Formula & Space group & Functional & Remark & Result \\
\hline
BaCaBi & P4/nmm & PET-MAD-S 1.6 (machine-learned potential) & without LO-TO splitting & highest phonon wavenumber at q = 0 (without LO–TO splitting) 186 cm^-1 \\
IrCo4Ag & P3m1 & r²SCAN & - & elastic constant C13 123.2 GPa; elastic constant C33 310.5 GPa; elastic constant C44 47.38 GPa; largest atomic spin magnetic moment 2.007 μ_B; Poisson's ratio (Hill) 0.362; polycrystalline longitudinal sound velocity 4.933 km/s \\
AgBa2LiP2 & P-6m2, #187 & SOGGA11 & - & incompressibility 38 GPa \\
AuLaS2 & Pnnm, #58 & vdW-DF & doubtful & harmonic mean of the directional hole effective masses 0.829 mₑ \\